First-principles data

Within TASK, an N vacancy near the SiO2/Si3N4 interface (3.6 Å from interface 2 in a-Si3N4, coordinated by 3 Si) (remark: one site in one model; shallow levels aren't counted) is found to have a lowest-formation-energy charge state with the Fermi level at the valence band edge of amorphous Si3N4 of 1 e and a defect charge state with the Fermi level at the conduction band edge of amorphous Si3N4 of -2 e.